First-principles data

1. Mo3Ta4 (R3m), (11-20) surface, 9.1 Å thick film: EAM (force field) surface energy γ 2.14 J m⁻²
2. Ir3Pt (P4/mmm), neutral Pt vacancy defect, periodic cell with 48 atoms: LAK electronic DOS in a window of about ±0.4 eV centered on the Fermi energy 0.996 states/eV per atom
3. AgAuIn2Ni (P3m1), neutral Ag-on-Au antisite, 30-atom host supercell, chemical potentials taken from the elemental phases: PET-OMat-S (machine-learned potential) ΔE_f 0.31 eV
4. Bi2Sb2Ga2Te9, sheet: PBEsol EA 4.26 eV
5. Ba2Nb5O9 (P4/mmm), Na incorporated on the Ba sublattice, 1-in-4 replacement: PBEsol+DMFT largest persistent d-electron local moment in the paramagnet 0.151 Bohr magnetons, instantaneous d-shell moment (maximum over sites) 1.545 Bohr magnetons
6. rhombohedral GaLaO3 (R-3c), Ru incorporated on the Ga sublattice, 1-in-8 replacement: PBEsol total spin moment m_s of the cell 1 Bohr magnetons, highest spin magnetic moment among all atomic sites 0.627 Bohr magnetons
7. CuGe4Ni3Y2 (P-4m2), neutral Ge vacancy defect (site 2 of 3), periodic cell with 30 atoms: PBEsol electronic DOS in a window of about ±0.4 eV centered on the Fermi energy 0.520 states/eV per atom
8. BBaPRu2 (I4mm), (100) surface, 4.0 Å thick film: PBEsol (remark: doubtful) electronic DOS in a window of about ±0.2 eV centered on the Fermi energy 0.545 states/eV per atom
9. O6VY3 (R-3): HSE06 (remark: doubtful) calculated largest E_g near the Fermi energy 3.011 eV
10. Cd3HgS3Se (Cm), (010) surface, 10.4 Å thick film: HSE06 surface energy γ 0.29 J m⁻²
11. LiMo3O8Y (P3m1), neutral O vacancy defect (next to 1 Li), 26-atom host supercell, chemical potentials taken from the elemental phases: SCAN (remark: doubtful: it includes the strain energy of another functional's geometry) ΔE_f 5.74 eV
12. AlTi8 (I4/mmm): PBEsol min. optical phonon freq. at Γ (imag. as negative) 132.6 cm-1
13. Nb5CrMn4 (P4/mmm): HSE06 calculated energy band gap 0.00 eV
14. GeMg2O4 (Fd-3m), Si incorporated on the Ge sublattice, 1-in-8 replacement: HSE06 calculated largest E_g near the Fermi energy 5.380 eV, calculated highest occupied to lowest unoccupied eigenvalue gap 5.380 eV [measured: GeMg2O4 (spinel, Fd-3m): optical gap 5.1 eV (film, spectroscopic ellipsometry)]
15. AgAl3Cu4 (P3m1), (11-20) surface, 6.8 Å thick film: vdW-DF2 (remark: doubtful: it includes the strain energy of another functional's geometry) surface energy γ 0.79 J m⁻²
16. CaGaGeRh2 (P4/nmm), (100) surface, 8.3 Å thick film: PBEsol surface energy γ 1.40 J m⁻²
17. Ni4Cu2Ag2InSn3 (Imm2): SG4 electronic DOS in a window of about ±0.4 eV centered on the Fermi energy 0.499 states/eV per atom
18. Hf2Ti3CN4 (I4mm), O substituting for N (site 2 of 4), 1 in 20: OFR2 (remark: doubtful: it includes the strain energy of another functional's geometry) substitution energy -1.14 eV
19. BiSb5SeTe8 (Cm): PET-MAD-S 1.6+D3(BJ) (machine-learned potential) polycrystalline shear modulus in the Voigt-Reuss-Hill approximation 15.81 GPa, Young's modulus (Voigt–Reuss–Hill average) 39.57 GPa, ν_H 0.252
20. Cd2Mg2S3Te (Cmmm): r2SCAN electronic DOS in a window of about ±0.4 eV centered on the Fermi energy 0.072 states/eV per atom
21. Cu2FeRh (I-4m2), (100) surface, 7.3 Å thick film: MACE-MPA-0 (machine-learned potential) surface energy γ 1.68 J m⁻²
22. Rh9Sc2Ta (P4/mmm), neutral Ta vacancy defect, 48-atom host supercell, chemical potentials taken from the elemental phases: r2SCAN+SOC (remark: doubtful: it includes the strain energy of another functional's geometry) ΔE_f 4.71 eV
23. Hf2Zr2TaS10 (P-3m1), neutral Zr vacancy, 45-atom cell: rVV10 electronic DOS in a window of about ±0.4 eV centered on the Fermi energy 0.397 states/eV per atom
24. HfLa2O5 (C2/c), neutral O vacancy defect (site 3 of 3), 48-atom host supercell, chemical potentials taken from the elemental phases: r2SCAN ΔE_f 6.79 eV